According to HSE12s, PbO2 (plumbic oxide) (Pnma) has a near-Fermi-level density of states (DOS, window half-width ≈ 0.4 eV) of 0.023 states/eV per atom.